Compound, Space group, System, Method, Remark, Result
BiSn, Fm-3m, -, SCAN, doubtful, mean Fermi speed 13.76 10⁵ m/s
FeTi, Pm-3m, -, DFT-r2SCAN, -, mean Fermi speed 5.313 10⁵ m/s
TaN (tantalum(III) nitride), P63/mmc, -, rev-vdW-DF2, doubtful, mean Fermi speed 4.109 10⁵ m/s
MnFeTe2, P-3m1, -0.5% uniaxial strain along [0001], DFT-PBE, -, mean Fermi speed 3.658 10⁵ m/s; largest single-site spin moment (m_max) 3.513 μ_B